Computed values

MS0 gives the (010) surface of CsVCl6 (C2/m) (17.2 Å film) an electron affinity χ of 6.21 eV.

evGW0@r2SCAN predicts that CaAl2Se4 (I422) has a computed minimum direct band gap of 4.591 eV.

HISS gives a (1 0 0)-oriented surface of orthorhombic Fe5Ir (Cmmm, No. 65) (film thickness 8.1 Å) a WF of 4.77 eV.

vdW-DF3-opt2 gives tetragonal Nb2MoSi (P4_2/mmc, No. 131) a density of states N(E) averaged over approximately EF ± 0.4 eV of 0.687 states/eV per atom.

WC predicts that a (10-10)-oriented surface of hexagonal Sc3Cu4Si2 (P-62m, No. 189) (film thickness 5.5 Å) has a WF of 3.07 eV.

PBEsol gives a (1 0 0)-oriented surface of orthorhombic Hf2WTiO8 (Imm2, No. 44) (film thickness 10.0 Å) a WF of 4.51 eV.

HSE06 gives IrRh4Al5 (P4/mmm) (remark: doubtful: it includes the strain energy of another functional's geometry) a heat of formation of -1.32 eV atom⁻¹.

r2SCAN gives La2RuSi (R3m) a volume per atom of 29.9 Å³ per atom.

SOGGA gives Cl substituting for I (1-fold site) in TeI4 (P-1) (1 in 24) a computed largest Eg near the Fermi energy of 1.057 eV and a computed gap between the highest occupied and lowest unoccupied levels of 1.057 eV.

PBEsol gives a neutral Al vacancy (V_Al) (site 7 of 7) in monoclinic InAl7P5As3 (Cm, No. 8) (32-site supercell) (remark: doubtful: the cell, or its vacuum, may be too small for this result) a computed largest Eg near the Fermi energy of 0.965 eV and a computed gap between the highest occupied and lowest unoccupied levels of 0.083 eV.

HSE06 gives Si replacing Ge (Si_Ge) in trigonal Ca3IrIn3Ge2 (P31m, No. 157) (substitution level 1/6) a ΔE_sub of 0.41 eV.

r2SCAN-L predicts that D03 Fe3Si has a density of states N(E) averaged over approximately EF ± 0.4 eV of 0.817 states/eV per atom, a spin polarisation in the vicinity of the Fermi level of -14.03 % and a highest spin magnetic moment among all atomic sites of 2.529 Bohr magnetons. When Fe3Si (Fm-3m) is measured, the ordered moment is 2.2 μB (DO3, for Fe, Fe [B] site, 8 Fe neighbours).

HSE06 gives a (0 1 0)-oriented surface of orthorhombic TiCo6Al5 (Cmmm, No. 65) (film thickness 18.1 Å) a density of states N(E) averaged over approximately EF ± 0.2 eV of 0.275 states/eV per atom.

r2SCAN gives Ge substituting for Si (5-fold site) in Ca2Pd4SnSi3 (P-4m2) (1 in 12) a lattice parameter a of 4.235 Å, a lattice parameter c of 10.39 Å, a ⟨d⟩ from the doped site to its 5 NNs of 2.524 Å and a relative variation of the volume per atom of 0.445 %.

PBEsol gives a neutral P antisite on the Cu site (P_Cu) (site 2 of 2) in tetragonal Zr2Cu2GeSiP2 (P-4m2, No. 115) (pure-element reservoirs, 32-atom supercell) a formation enthalpy of 2.71 eV.

r2SCAN+rVV10 predicts that Au replacing Zn (Au_Zn) in cubic MgTl2ZnF6 (Fm-3m, No. 225) (substitution level 1/4) has a M_tot per cell of 1 Bohr magnetons and a highest spin magnetic moment among all atomic sites of 0.661 Bohr magnetons.